Simulation summary

Calculations on the yttrium scandium indium nitride YSc$_{2}$InN$_{4}$ [P4/mmm] with DFT-PBEsol yield an elastic stiffness c33 of 348.2 GPa and an elastic stiffness c44 of 134.6 GPa.
With r²SCAN+rVV10, we obtain for YSeH [P-6m2] (+2.4% uniaxial strain along [11-20], other dimensions held) an energy relative to the unstrained structure of 5.027 meV/atom and a uniaxial stress σ (positive in tension) of 4.064 GPa.
Calculations on the lanthanum bismuth aluminum oxide LaBi$_{5}$Al$_{2}$O$_{12}$ [Cm] with DFT-PBE (remark: doubtful: it includes the strain energy of another functional's geometry) yield a heat of formation of -1.87 eV per atom.
With DFT-PBEsol, we obtain for GePb$_{2}$C$_{3}$ [C2/m] a cell volume per atom of 17.0 Å^3/atom.
Calculations on In2MoO6 [P42/mnm] with DFT-PBE yield an elastic stiffness c13 of 114.8 GPa, an elastic stiffness c33 of 332.4 GPa, an elastic stiffness c44 of 59.46 GPa, a VRH Poisson's ratio of 0.319, a polycrystalline longitudinal sound velocity of 6.397 km/s and a speed of sound (shear waves, polycrystal) of 3.298 km/s.
Calculations on the titanium tin oxide Ti$_{2}$SnO$_{6}$ [C222] with SevenNet-0 (machine-learned potential) yield a cell volume per atom of 21.4 Å^3/atom.
Calculations on the Mn-Fe-Ni compound MnFeNi$_{6}$ [P4/mmm] with PET-OMat-S (machine-learned potential) yield a lowest zone-center optical phonon frequency (negative if imaginary) of 156.2 cm⁻¹.
With DFT-r2SCAN, we obtain for the lanthanum yttrium lutetium oxide La$_{2}$Y$_{2}$Lu$_{2}$O$_{9}$ [P3m1] (ε_[0001] = -2.4%, uniaxial) (remark: doubtful) an average electron effective mass of 1.39 m₀.